First-principles data

DFT (PBEsol) run on orthorhombic B2 La1 (Fmmm) finished: electronic DOS in a window of about ±0.4 eV centered on the Fermi energy = 0.564 states/eV per atom